First-principles data

crystal & system & theory & remark & quadrupole coupling C_Q of ¹⁷O [MHz] \\
\hline
low-density a-InGaZnO$_{4}$ (ρ = 5.53 g/cm³) & O atom (bonded to 2 In, 1 Ga and 1 Zn; 3.16 Å from the defect) at an O vacancy holding two H (charge 0; as two H on metals; the missing O was bonded to 2 In and 2 Zn; nearest metals In at 2.0 Å, Zn at 2.2 Å, In at 2.3 Å, Zn at 2.5 Å and Zn at 3.5 Å) & HSE06 on r2SCAN geometries & such values missed their lab check; a learned potential made the glass & 1.56 \\